First-principles data

MgZnO$_2$ (No. 123) was studied in PET-OMat-S (machine-learned potential), where its mixing energy relative to MgO and ZnO in the Fm$\bar{3}$m structure equals -7.157 meV per atom.